[HSE] TiRh (Cmcm), (001) surface, 8.5 Å film: work function = 4.47 eV
[HSE] SrNi10Au2B6 (P1, #1), far pair: density of states within about 0.4 eV of the Fermi level = 0.300 states/eV per atom
[r²SCAN] Zn2In2S5 (R3m, #160), substitutional Ga impurity at the Zn site (Ga(Zn)) (site 1 of 2), 1 in 8 (remark: doubtful: the moment doesn't fit the electron count, so bands are partly filled on this k-mesh): net spin moment of the cell = 0.555 μB, largest spin moment on one atom = 0.092 μB
[HSE06+D3(BJ)] AuGaTe2 (P1, #1), substitutional I impurity at the Te site (I(Te)) (site 1 of 4), 1 in 12: calculated gap between filled and empty levels = 0.000 eV
[HSE] Ir6NiGa5 (Immm, #71): calculated band gap = 0.00 eV
[HSE] ordered LiBr0.5I0.5 (I-42d, #122), (110) surface, 10.7 Å film: mean distance to the nearest neighbour = 2.539 Å, distance between the film's outermost nuclei = 8.943 Å, shortest distance between two atoms = 2.415 Å
[TM] Au3Cu (Pm-3m, #221), substitutional Cd impurity at the Au site (Cd(Au)), 1 in 24: density of states within about 0.4 eV of the Fermi level = 0.307 states/eV per atom
[GGA-PBEsol] ThIrBi, (110) film, about 7 Å thick: work function = 3.64 eV
[HSE03] AuAlS2 (P2/c), (010) surface, 7.1 Å film (remark: doubtful: it includes the strain energy of another functional's geometry): surface energy = 0.09 J/m2
[HSE] SrPtGa3 (Cmcm, #63) (remark: doubtful: it includes the strain energy of another functional's geometry): formation energy = -0.76 eV/atom
[GGA-PBEsol] AuAg2Sn4 (C2/m, #12), (001) surface, 16.6 Å film: work function = 4.22 eV
[HSE] ordered Cs1.5Rb0.5AuP (Pm, #6), neutral vacancy on the P sublattice (V(P)) (6-fold site), 32-atom cell: calculated widest gap near the Fermi level = 0.811 eV, largest spin moment on one atom = 0.021 μB